With r²SCAN, we obtain for rhombohedral BePt7OsSi3 (10-11) (R3m) a surface energy σ of 1.99 J m-2.
Calculations on orthorhombic Ga2ZnLi4 (130) (Cmcm) with r²SCAN yield a surface energy σ of 0.68 J m-2.